Computed values

Crystal & Space group & Case & Theory & Remark & Result \\
\hline
ZnMgO2 (11-20) & P3m1, No. 156 & thickness t = 4.9 Å & WC & doubtful: it includes the strain energy of another functional's geometry & E_surf 1.41 J/m^2 \\
AuPtBa2As2 & P-6m2, No. 187 & neutral Au-on-Pt antisite defect, relative to the pure elements, supercell of 24 atoms & PET-OMAD-S (machine-learned potential) & - & ΔEf 0.06 eV \\
YB2C2 & C2/m, No. 12 & neutral vacancy on the Y sublattice, 30-site supercell & DFT (r2SCAN) & - & density of states N(E) averaged over approximately EF ± 0.4 eV 0.096 states/eV per atom \\
ScS & - & (110) film, t ≈ 11 Å, outermost Sc atoms replaced with La & DFT (PBEsol) & - & calculated energy gap 0.00 eV \\
SiSe2 (110) & I-42d, No. 122 & thickness t = 6.0 Å & PBE0@PBE & - & VBM depth below vacuum 7.19 eV \\
thortveitite (Sc2Si2O7) & - & (110)-oriented surface, thickness t = 10.1 Å & DFT (PBEsol) & - & E_vac − E_CBM 3.03 eV \\
AgLiBaGeSe4 & I-4, No. 82 & neutral Li interstitial, 32-site supercell & DFT (r2SCAN) & - & maximum host-atom displacement 2.013 Å \\
GaAg2Li (110) & Fm-3m, No. 225 & thickness t = 4.5 Å & DFT (PBE) & - & work function φ 3.76 eV \\